| Compound | Symmetry | Functional | Result |
|---|---|---|---|
| TbOF | P4/nmm | PBEsol | magnetic moment 2.00 μB/atom |
| Sr₃MgAg₂ | P4/mmm | HSE06 | formation energy -0.15 eV/atom |